Computed values

PtMn [P4/mmm], Ru substituting for Mn, 1 in 16
functional: MACE-MPA-0 (machine-learned potential)
remark: doubtful: it relaxed to a cell whose proportions differ from the given one's by over 8%
ΔE_sub: 1.36 eV

Hf2ZrNbS8 [P3m1], sulfur-site nitrogen (site 1 of 8), substituted fraction x = 1/24
functional: rVV10
ΔE_sub: 1.49 eV

Ta2W5MoN8 [P1], nitrogen-site chlorine (site 8 of 8), substituted fraction x = 1/16
functional: r2SCAN
ΔE_sub: 4.91 eV

Sc7CBr12 [R3], bromine-site selenium (site 3 of 4), substituted fraction x = 1/24
functional: HSE06
remark: doubtful: the cells may be in different spin or electronic states, so their differences needn't come from the stated change
ΔE_sub: 0.26 eV

ordered Sn0.1875Ge0.1875Si0.625 [Cm], germanium-site gallium (site 1 of 3), substituted fraction x = 1/6
functional: LDA
remark: doubtful: it includes the strain energy of another functional's geometry
ΔE_sub: 0.15 eV

Pb2SnSTe2 [P-3m1], sulfur-site selenium, substituted fraction x = 1/4
functional: HSE06
remark: doubtful: it includes the strain energy of another functional's geometry
ΔE_sub: -0.18 eV

WMoGeSi3 [P4/mmm], tungsten-site iron (next to 2 Ge and 8 Si), substituted fraction x = 1/8
functional: r²SCAN+rVV10
ΔE_sub: 1.33 eV

AsNbO4 [P-1], Ni substituting for As, 1 in 6
functional: HSE06
remark: doubtful: it includes the strain energy of another functional's geometry
ΔE_sub: 2.23 eV

ScCu5Sn2 [P4/mmm], scandium-site hafnium, substituted fraction x = 1/4
functional: HSE06
ΔE_sub: 0.67 eV

paraelectric BaAl2O4, oxygen-site hydrogen (5-fold site), substituted fraction x = 1/24
functional: PBEsol
ΔE_sub: 6.19 eV

Ag3Cu2Al3 [R3m], Hg substituting for Al (next to 9 Al and 3 Cu), 1 in 12
functional: r2SCAN
ΔE_sub: 0.94 eV

chalcopyrite ZnSnSb2, tin-site chromium, substituted fraction x = 1/8
functional: r2SCAN
remark: doubtful
ΔE_sub: 1.19 eV

NiGa2O4 [Imma], P substituting for O (next to 3 Ga and 1 Ni), 1 in 16
functional: WC
remark: not the ground state; doubtful: it includes the strain energy of another functional's geometry
ΔE_sub: 5.40 eV

eulytine (Bi4Si3O12), bismuth-site gold, substituted fraction x = 1/8
functional: MACE-MPA-0+D3(BJ) (machine-learned potential)
ΔE_sub: 5.58 eV

YPtCuGa2 [P4/nmm], Zr substituting for Y, 1 in 6
functional: vdW-DF2
remark: doubtful: it includes the strain energy of another functional's geometry
ΔE_sub: 1.43 eV

CaMg6La [P-6m2], Ag substituting for Mg (site 1 of 2), 1 in 36
functional: r2SCAN
remark: doubtful: the cells may differ in a second way, such as a distortion that only some of them made, so their differences needn't come from the stated change
ΔE_sub: -0.53 eV